formula; space group; case; theory; result; observed
rhombohedral ordered Ba0.5Ca0.5F; R-3m, #166; (10-10) facet, 7.5 Å thick film; DFT (PBEsol); computed Eg 0.00 eV; -
β-AlAgO2; -; -; HSE06 hybrid DFT; "computed largest energy gap near the Fermi level 2.375 eV; computed energy of the lowest unoccupied state relative to the highest occupied state 2.375 eV"; band gap 2.95 eV (orthorhombic β)
tetragonal Ga4Zn2Ta; I4/mmm, #139; -; WC; DOS near EF (about ±0.4 eV) 0.358 states/eV per atom; -
TaRuNiPt; Pmmm; -; r2SCAN meta-GGA; "cell length a 3.721 Å; lattice constant b 3.791 Å; cell length c 3.997 Å; theoretical density 15.78 g/cm^3; avg. NN distance rNN 2.656 Å; mean interatomic distance between tantalum and its 12 nearest neighbouring atoms 2.714 Å"; -